First-principles data

Formula	Space group	System	Functional	Remark	Change in relaxed ideal work of fracture per H atom (energy at the new surface minus that in the bulk, negative if embrittling) [eV]	Relative shift of the relaxed separation work from the pure-crystal value [%]	Energy per unit cross-sectional area to cleave into two relaxed surfaces [J/m²]
Si	Fd-3m, cubic	decohesion at a (111) layer of interstitial hydrogen atoms, 1.95 H per nm² or 1 per 4 primitive cells of the plane, neutral cell, cut between atomic planes 2.36 Å apart	r2SCAN	not checked against measurements; may be of another magnetic state; may depend on the slab's thickness; less certain, as the guest may lift the face's reconstruction	-2.45	-25.2	2.26